r2SCAN+rVV10 run on cubic CuPd₅Te₈ (No. 216) finished: plasma frequency = 3.23 eV, rms Fermi velocity = 4.05 ×10⁵ m/s, resistivity times mean free path = 20.5 ×10⁻¹⁶ Ω m²